{"formula": "CSi3", "sg": "R3m", "xc": "DFT-PBE", "remark": "doubtful", "average DOS within approximately ±0.4 eV of the Fermi level [states/eV per atom]": 0.199}
{"formula": "B2 CoFe", "sg": "Pm-3m", "case": "(110) surface, 10.0 Å film", "xc": "DFT-PBEsol", "electron work function [eV]": 4.22}